- Ga3BSb4 [R3m]: PBEsol E_form 0.12 eV atom⁻¹
- Zn3InGaO6 [R3m]: PBE E_form -1.57 eV atom⁻¹
- Pb2HfTiO6 [Pmm2]: TPSS (remark: doubtful: it includes the strain energy of another functional's geometry) E_form -2.50 eV atom⁻¹
- mercury manganese nitride (Hg₂Mn₂N) [Cmmm]: AM05 (remark: doubtful: it includes the strain energy of another functional's geometry) E_form 0.54 eV atom⁻¹
- Cs2PbO3 [Cmcm]: r²SCAN E_form -1.36 eV atom⁻¹
- zinc indium hafnium oxide (ZnIn₂HfO₆) [P6̄m2]: SevenNet-l3i5 (machine-learned potential) E_form -1.93 eV atom⁻¹
- ruthenium cobalt nickel silicide (Ru₂CoNiSi₈) [P4mm]: PBE E_form -0.35 eV atom⁻¹
- CdGeAs2 [Aem2]: SevenNet-l3i5 (machine-learned potential) E_form -0.07 eV atom⁻¹ [observed: CdGeAs2 (I-42d): formation enthalpy -64.8 kJ/mol]
- strontium iridium chromium oxide (Sr₄IrCrO₈) [Cmmm]: PBE+U E_form -2.61 eV atom⁻¹
- tin phosphide (Sn₃P₄) [P6₃/m]: SCAN (remark: doubtful: it includes the strain energy of another functional's geometry) E_form 0.29 eV atom⁻¹
- hafnium zirconium tantalum nitride (HfZrTaN₃) [P3m1]: SevenNet-l3i5 (machine-learned potential) E_form -1.48 eV atom⁻¹
- VNb2TaO8 [Cmmm]: PBEsol (remark: doubtful: it includes the strain energy of another functional's geometry) E_form -2.65 eV atom⁻¹
- ZrGa₂ intermetallic [Fddd]: PET-OMAD-S (machine-learned potential) E_form -0.40 eV atom⁻¹
- ordered Mg₀.₂Cd₀.₈S [I4̄]: PBEsol E_form -0.78 eV atom⁻¹
- BeZn3O4 [Cm]: PBE E_form -1.68 eV atom⁻¹
- Ca₂FeGe₂O₇ [P4̄2₁m]: PBE+U E_form -2.50 eV atom⁻¹
- tin lead telluride (Sn₃PbTe₄) [Pm3̄m]: PBE E_form -0.32 eV atom⁻¹
- calcium lead hafnium oxide (CaPbHf₂O₆) [P4/mmm]: PBEsol E_form -2.99 eV atom⁻¹
- ordered Ta₀.₂₅Nb₀.₇₅O₂ [Cmmm]: r²SCAN (remark: doubtful: this method may have relaxed the cell to another structure than the given one) E_form -2.78 eV atom⁻¹
- SnGeF₂I₂ [R3̄m]: rev-vdW-DF2 E_form -1.27 eV atom⁻¹
- Pt3Se4Te2 [P3m1]: rVV10 E_form -0.34 eV atom⁻¹
- barium gadolinium silver telluride (BaGdAgTe₃) [Cmcm]: PBE+U E_form -1.48 eV atom⁻¹
- TiVO4 [Pnc2]: r²SCAN (remark: doubtful: it includes the strain energy of another functional's geometry) E_form -2.95 eV atom⁻¹
- ordered Sn₀.₂₅Ge₀.₇₅ [C2/m]: WC (remark: doubtful: it includes the strain energy of another functional's geometry) E_form 0.04 eV atom⁻¹
- rubidium calcium chloride (Rb₃Ca₂Cl₇) [I4/mmm]: PBEsol E_form -2.23 eV atom⁻¹
- ilmenite CdTiO3 [R-3]: PBEsol E_form -2.37 eV atom⁻¹ [observed: formation enthalpy -1186.6 kJ/mol (hexagonal, 298 K)]
- Mn₃Co₃Pt₂ intermetallic [P4mm]: PBE (remark: not the ground state) E_form -0.05 eV atom⁻¹
- hafnium zirconium titanium nitride (HfZrTiN₃) [Imm2]: PBE+rVV10L (remark: doubtful: it includes the strain energy of another functional's geometry) E_form -1.83 eV atom⁻¹
- gallium aluminum arsenide (GaAl₂As₃) [Imm2]: PBE (remark: doubtful: it includes the strain energy of another functional's geometry) E_form -0.43 eV atom⁻¹
- tantalum titanium platinum silicide (TaTi₂PtSi₄) [Pmmm]: PET-OMat-S (machine-learned potential) E_form -0.42 eV atom⁻¹
- In5Sb4As [R3m]: PBE+D3(BJ) E_form -0.07 eV atom⁻¹
- Zn₇SeSTe₅ [Cm]: r²SCAN E_form -0.64 eV atom⁻¹